Neutral Te on the I site (Te_{I}) in monoclinic InTeI (C2/m, No. 12) (36-atom simulation cell, with respect to the elemental phases) was studied in rev-vdW-DF2 (remark: doubtful: it includes the strain energy of another functional's geometry), where its formation energy equals 1.9 eV.
Within DFT-LDA, a (100) film of WCo3 (about 8 Å thick ({0001} on the underlying hexagonal axes)) is found to have a net magnetic moment of 0.4 μB/atom.
Within PET-OMAD-S (machine-learned potential), the (1 1 0) facet of tetragonal Y4ScAg5 intermetallic (P4/mmm, No. 123) (9.9-Å-thick slab) is found to have a surface energy of 1.0 J/m2.
Within r2SCAN meta-GGA, Ru incorporated on the Mn sublattice (Ru_{Mn}) in Heusler Co2MnGa (Fm-3m, No. 225) (sublattice concentration 1/8) is found to have a lattice constant a of 5.699 Å, a mean distance from the doped site to its 8 nearest neighbours of 2.471 Å and a change in volume per atom of 1.143 %.
Within HISS, Lu substituting for La in La2Pt3GaSi4 (C222) (1 in 6) is found to have a density of states within about 0.4 eV of the Fermi level of 0.249 states/eV per atom.
Pt incorporated on the Au sublattice (Pt_{Au}) (next to 4 Al, 1 Au and 5 Mn) in tetragonal Mn2Au3Al intermetallic (P4mm, No. 99) (sublattice concentration 1/12) was studied in MS0, where its density of states within about 0.4 eV of the Fermi level equals 0.290 states/eV per atom, its spin polarisation near the Fermi level equals -0.94 %, its net spin moment of the cell equals 34.91 μB and its largest spin moment on one atom equals 4.179 μB.
tetragonal RuPt2 intermetallic (I4/mmm, No. 139) was studied in WC, where its density of states within about 0.2 eV of the Fermi level equals 1.441 states/eV per atom and its mean Fermi velocity equals 3.915 10⁵ m/s.
A neutral Cu vacancy (site 2 of 2) in MgAgCu2 (I-4m2) (32-atom cell, from the pure elements) was studied in PET-OMat-S (machine-learned potential), where its formation energy equals 0.6 eV.
The (1 1 0) facet of tetragonal niobium tungsten silicide (NbW2Si6) (I4/mmm, No. 139) (4.5-Å-thick slab) was studied in r2SCAN meta-GGA, where its mean distance to the nearest neighbour equals 2.554 Å, its distance between the film's outermost nuclei equals 2.565 Å and its shortest distance between two atoms equals 2.514 Å.
Within GGA-PBEsol, the (1 0 0) facet of tetragonal nickel hafnium arsenide (NiHfAs2) (P4/nmm, No. 129) (3.8-Å-thick slab) is found to have a computed band gap of 0.0 eV.
A sheet of hexagonal In2TeSe (P63mc, No. 186) (2-layer stack) was studied in HSE06+D3, where its computed smallest direct gap equals 1.545 eV and its hole mass (harmonic mean over directions) equals 2.729 m_e.
Within MACE-MPA-0 (machine-learned potential), Sr incorporated on the La sublattice (Sr_{La}) (site 2 of 2) in tetragonal lanthanum gallium telluride (La5GaTe8) (I-4, No. 82) (sublattice concentration 1/10) is found to have a substitution energy of 0.4 eV.
tetragonal magnesium silver aluminum selenide (Mg2AgAlSe4) (I-42m, No. 121) was studied in MACE-MPA-0 (machine-learned potential), where its lowest optical phonon at the zone centre (negative if imaginary) equals 43.17 cm⁻¹.
Within PET-MAD-S 1.6 (machine-learned potential), trigonal MgAu2AgAl2 intermetallic (P-3m1, No. 164) is found to have a volume of 17 Å³/atom.
Within optB88-vdW, S substituting for P in AcZnPO (P4/nmm) (1 in 8) (remark: doubtful: it includes the strain energy of another functional's geometry) is found to have a substitution energy of -0.7 eV.
The (1 0 0) facet of orthorhombic lutetium thallium fluoride (Lu2TlF7) (Cmmm, No. 65) (13.7-Å-thick slab) was studied in HISS, where its electron affinity equals 2.0 eV.